First-principles data

We ran r²SCAN+rVV10 on a single Al adatom on Cu(100) under 1.5% of biaxial tension and found that its shortest adatom–Cu bond length at the global-minimum site is 2.42 Å, its height h at the preferred adsorption site, above the top atom of the clean surface is 1.60 Å, its Bader charge at the preferred adsorption site is 0.96 e and its Hirshfeld spin moment (absolute value) of the adsorbed atom at its global-minimum adsorption site is 0.00 μB.